Formula & Space group & System & Method & Result \\
\hline
CuPt4 & I4/m, #87 & (001)-plane biaxial strain: -1.6% & PET-MAD-S 1.6 (machine-learned potential) & energy relative to the unstrained cell 5.389 meV/atom; mean in-plane stress, positive in tension -3.997 GPa \\
HgB2C8N8 & P-3m1, #164 & (0001)-plane biaxial strain: -1.5% & r²SCAN+D3(BJ) & energy relative to the unstrained cell 0.938 meV/atom; mean in-plane stress, positive in tension -0.604 GPa \\
AlN & F-43m & +3.6% shear strain between [001] and [110] & LDA & energy relative to the unstrained cell 7.834 meV/atom; shear stress 6.854 GPa \\
Sc3Al2N5 & R-3m & +3% biaxial strain in the (0001) plane & PBEsol & energy relative to the unstrained cell 28.88 meV/atom; mean in-plane stress, positive in tension 14.63 GPa \\
YCuSnSe2S & Cc, #9 & (100)-plane biaxial strain: +2.4% & PBEsol & energy relative to the unstrained cell 7.446 meV/atom; mean in-plane stress, positive in tension 2.124 GPa \\
CsPdBr3 & C2/m, #12 & (100)-plane biaxial strain: +4.5% & r²SCAN & energy relative to the unstrained cell 4.542 meV/atom; mean in-plane stress, positive in tension 0.369 GPa \\
Ca2PdAu & Fm-3m & +1% biaxial strain in the (110) plane, other dimensions held & PET-OMat-S (machine-learned potential) & energy relative to the unstrained cell 1.604 meV/atom; mean in-plane stress, positive in tension 1.079 GPa \\
Mg3Zn3S2Te3Se & Cm & +2% uniaxial strain along [010] & r²SCAN & energy relative to the unstrained cell 1.914 meV/atom; uniaxial stress, positive in tension 1.146 GPa \\
Ag2GaBO4 & I-4 & +1.5% biaxial strain in the (001) plane, other dimensions held & r²SCAN & energy relative to the unstrained cell 5.194 meV/atom; mean in-plane stress, positive in tension 4.756 GPa \\
cinnabar (HgS) & P3221 & +1.5% uniaxial strain along [0001] & SCAN+rVV10 & energy relative to the unstrained cell 0.666 meV/atom; uniaxial stress, positive in tension 0.610 GPa \\
PbSnTe2 & R3m, #160 & [1-100] axis strained uniaxially by -2.4% & r²SCAN+rVV10 & energy relative to the unstrained cell 2.429 meV/atom; uniaxial stress, positive in tension -0.932 GPa \\
Mg4ZnS2Se3 & Imm2, #44 & biaxially strained by +1.5% in the (001) plane, cell otherwise fixed & r²SCAN+D4 & energy relative to the unstrained cell 4.003 meV/atom; mean in-plane stress, positive in tension 1.740 GPa \\
In5PAs4 & I-4m2, #119 & (001)-plane biaxial strain: -1.2% & PBEsol & energy relative to the unstrained cell 1.921 meV/atom; mean in-plane stress, positive in tension -0.947 GPa \\
Cs2K2Mg4SbAs3 & I4mm, #107 & (001)-plane biaxial strain: +1.5% & mBEEF & energy relative to the unstrained cell 2.255 meV/atom; mean in-plane stress, positive in tension 0.785 GPa \\
Cu2InGaSe2S2 & Fmm2, #42 & [010] axis strained uniaxially by -2.25% & SevenNet-0 (machine-learned potential) & energy relative to the unstrained cell 2.347 meV/atom; uniaxial stress, positive in tension -1.514 GPa \\
open-framework Si (Si24) & - & (010)-plane biaxial strain: +0.5% & SevenNet-0 (machine-learned potential) & energy relative to the unstrained cell 0.389 meV/atom; mean in-plane stress, positive in tension 0.569 GPa \\
CdZn4Se2Te3 & R3m, #160 & [1-100] axis strained uniaxially by -2% & Stillinger-Weber (force field) & energy relative to the unstrained cell 2.485 meV/atom; uniaxial stress, positive in tension -1.510 GPa \\
LaYPt2 & Amm2, #38 & biaxially strained by +1.6% in the (001) plane, cell otherwise fixed & MACE-MPA-0 (machine-learned potential) & energy relative to the unstrained cell 7.224 meV/atom; mean in-plane stress, positive in tension 2.898 GPa \\
Hg2Zn4S3Se3 & P3m1, #156 & +2% strain along [0001], no Poisson relaxation & vdW-DF3-opt2 & energy relative to the unstrained cell 2.616 meV/atom; uniaxial stress, positive in tension 2.167 GPa \\
Y2ScInN4 & P4/mmm, #123 & (001)-plane biaxial strain: +1.5% & PBEsol & energy relative to the unstrained cell 6.488 meV/atom; mean in-plane stress, positive in tension 5.074 GPa \\
HfSnO4 & C2/c, #15 & (100)-plane biaxial strain: -0.75% & PBEsol & energy relative to the unstrained cell 1.675 meV/atom; mean in-plane stress, positive in tension -3.215 GPa \\
Cd2Zn3S2Se3 & Imm2, #44 & (001)-plane biaxial strain: +1.5% & CHGNet 0.3.0+D3(BJ) (machine-learned potential) & energy relative to the unstrained cell 1.311 meV/atom; mean in-plane stress, positive in tension 0.568 GPa \\
SrAuCuGe2 & I-4m2, #119 & (001)-plane biaxial strain: +2.25% & PET-OMat-S (machine-learned potential) & energy relative to the unstrained cell 5.506 meV/atom; mean in-plane stress, positive in tension 1.699 GPa \\
KBrCl2 & R-3m, #166 & shear strain of +4.5% between the [1-100] and [0001] directions & LDA & energy relative to the unstrained cell -0.055 meV/atom; shear stress -0.023 GPa \\